Computed values

With ωB97M-V/SMD//B3LYP-D4 with no outer waters, we obtain for aqueous [Ru(NO3)2(OH)(H2O)3] (octahedral, doublet, ligand bound by 2 O; ligand, in any protonation state: nitrate) an intrinsic atomic orbital charge on Ru of 1.32 e, a mean intrinsic atomic orbital charge per NO3 ligand of -0.70 e, a mean intrinsic atomic orbital charge per water ligand of 0.18 e, an intrinsic atomic orbital charge on the hydroxide ligand of -0.46 e, an intrinsic atomic orbital charge on the most positive H of 0.449 e and a spin population on Ru of 0.84.